## an extra He atom in amorphous MoN, mean over cells, without zero-point energy
r²SCAN results
remark: not checked against measurements; an unconverged hop may be higher; the chain of hops may not join up in DFT; a lower path may have been missed; for H in metallic glasses such barriers are mostly above the measured ones; a learned potential made the glass
activation energy of permeation (per atom, from He gas): 3.94 eV
activation energy of diffusion: 2.98 eV

## aqueous conversion of [Sn(NO3)2(H2O)2] (roughly pentagonal pyramidal, singlet, ligand bound by 4 O) to [Sn(NO3)2(H2O)] (seesaw, singlet, ligand bound by 3 O), balanced by liquid water; ligand, in any protonation state: nitrate
PBE0-D3(BJ)/SMD//B3LYP-D4 with no outer waters results
remark: not checked against measurements
standard Gibbs energy change at 25 °C: -5.0 kJ/mol

## amorphous HfO2 with 6.7 OH per nm², Cl atom (bonded to Nb; Cl-Nb 2.31 Å) of intact adsorbed NbCl5, coverage 0.84 per nm²
HSE06 ΔSCF on r2SCAN+rVV10 geometries results
remark: not checked against measurements; one small patch, and a learned potential made the glass; a bond of the surface opens
core-level Cl 2p3/2 binding-energy shift (relative to Cl bonded to Nb in gaseous NbCl5, a mean over 5 such atoms): -2.19 eV

## transition state of the gas-phase protolysis WH2Cp2 + CH3CH2OH → WH(CH3CH2O)Cp2 + H2, along the singlet reaction coordinate
ωB97X-D3(BJ) results
H-H distance (forming bond): 0.98 Å
H-H Mayer bond order (forming bond): 0.56

## amorphous In-Zn oxide (In:Zn = 1:2), Zn atom (neighbours O at 1.96, 1.97, 2.02 and 2.37 Å; H at 1.64 Å; nearest metal In at 2.97 Å; 1.64 Å from the defect) at interstitial H (charge -1; as H on metal; nearest metals Zn at 1.6 Å, In at 1.8 Å, Zn at 2.3 Å, Zn at 3.3 Å and In at 3.4 Å)
r²SCAN results
remark: such values missed their lab check; a learned potential made the glass; usually not the lowest form at this charge; the sign means little, as η is near 1
quadrupole coupling C_Q of ⁶⁷Zn: 8.8 MHz
field-gradient asymmetry η: 0.83

## Ga vacancy near the pseudomorphic Al0.5Ga0.5N/GaN(0001) interface, 3.6-Å depth in GaN relative to interface 1, (0001) (Ga-polar) GaN face adjoining Al0.5Ga0.5N, bonded to 4 N atoms
r²SCAN results
remark: one site in one model; the defect moves or rebonds away from this site; a broken-symmetry spin state; the same calculation in HSE06 missed its lab check
effective correlation energy U (charge +2): -0.41 eV
effective correlation energy U (charge +1): 0.10 eV

## MoO2Cl2 adsorption complex on clean Ru(10-10), molecular adsorption, coverage 1.09 nm⁻²
rev-vdW-DF2 results
remark: the same calculation in r2SCAN+rVV10 missed its lab check; at best metastable, as a reacted form is lower in r2SCAN+rVV10
adsorption energy (negative if bound): -4.43 eV

## Si(100)-(2×1), with one OH and one H on each dimer, and every OH on the same side of the row, Si atom (in a molecule with no bond to the surface; bonded to O and 3 C) of intact adsorbed SiMe3(OEt), coverage 0.85 per nm²
HSE06 ΔSCF on r2SCAN+rVV10 geometries results
remark: not checked against measurements; the surface is metastable, as it has a lower form
core-level Si 2p3/2 binding-energy shift (relative to Si bonded to O and 3 C in gaseous SiMe3(OEt)): 0.00 eV

## bimolecular gas-phase abstraction step SiCl3 + HfI4 → SiCl3I + HfI3
transition-state theory with Eckart tunneling on PBE0-D3(BJ)//ωB97X-D3(BJ) results
remark: not checked against measurements; part of the path wasn't followed, so the barrier may be higher; strong spin-orbit coupling is left out
log10 of the rate constant in cm³ molecule⁻¹ s⁻¹ (100 °C, high-pressure limit): -16.5
log10 of the rate constant in cm³ molecule⁻¹ s⁻¹ (200 °C, high-pressure limit): -15.6
log10 of the rate constant in cm³ molecule⁻¹ s⁻¹ (300 °C, high-pressure limit): -15.4
log10 of the rate constant in cm³ molecule⁻¹ s⁻¹ (400 °C, high-pressure limit): -15.2

## interstitial O near the interface of amorphous HfO2 on amorphous In2O3, 6.9 Å into the amorphous In2O3 from interface 1, bonded to 2 O at charge +2, bonded to 4 In at charge -2
HISS results
remark: one site in one model; shallow levels aren't counted; its depth differs with its charge
stable charge with the Fermi level at the VBM of amorphous In2O3: 2 e
stable charge with the Fermi level at the CBM of amorphous In2O3: -2 e

## alpha-gallium(III) nitride, Pt incorporated on the Ga sublattice, charge +1, spin 1, about Cs symmetry, nucleus: N with 3 Ga at 1.94 to 1.99 Å and 1 Pt at 2.03 Å, 2.03 Å from the atom with the most spin, mean of 2 alike
HSE06 results
remark: the ground state is unsure
net p spin on the atom (in its PAW sphere): 0.161 electrons

## α-cristobalite SiO2(101) with 4.9 single silanols per nm², band of the O-C stretch of CH bonded to two C and O (mixed with the rock of CH3 bonded to C; the higher in wavenumber of 2 such; one mode per cell) at the reacting site after the step O-SiMe3* + [AlMe2(OiPr)]2 → O-Al2Me3(OiPr)2* + SiMe4 (earlier: SiMe3(NMe2) binds at O-H and loses NMe2 as HNMe2), 1.6 nm² cell
r2SCAN+rVV10 results
remark: such values missed their lab check in r2SCAN+rVV10; the product may have lower forms
harmonic wavenumber: 1015 cm-1